Computed values

lanthanum chromium nitride (La3Cr2N6) in I4/mmm, (001) surface plane, N-terminated, with La beneath | DFT (r2SCAN) | E_surf: 0.85 J/m^2